wurtzite gallium nitride, defect pair of B at the Ga position and P at the N position (B_Ga–P_N), charge 0, atom: Ga with 3 N at 1.93 to 1.94 Å and 1 P at 2.23 Å, 2.2 Å from the defect by r2SCAN -> Bader charge of Ga (ground state) 1.43 e, change in the Bader charge of Ga (from the perfect crystal) -0.18 e
zinc blende gallium arsenide in F4̄3m, S at the As position (S_As), charge state +1 by r2SCAN -> Bader charge of Ga (mean over 4 atoms 2.5 Å from the defect's centre) 0.75 e, Bader charge of As (mean over 11 atoms 4.0 Å from the defect's centre) -0.66 e
β-Ga2O3 in C2/m, As on Ga's site, charge 0, on the Ga site with 6 O at 1.94 to 2.07 Å by r2SCAN -> Bader charge of Ga (mean over 4 atoms 3.3 Å from the defect's centre) 1.91 e, Bader charge of O (one atom 3.3 Å from the defect's centre) -1.29 e
pristine surface of amorphous InGaZnO₄, surface Ga atom (bonded to 4 O, and to S of the adsorbate; 1.7 Å below the adsorbate-free surface's top heavy atom) beside intact adsorbed H2S, adsorption density 0.86 nm⁻² by r²SCAN on r²SCAN+rVV10 geometries (remark: one small patch, and a learned potential made the glass; at best metastable, as a reacted form is lower) -> Bader charge of Ga (ground state) 1.82 e, Bader charge of Ga (with the core hole, counting its charge) 2.16 e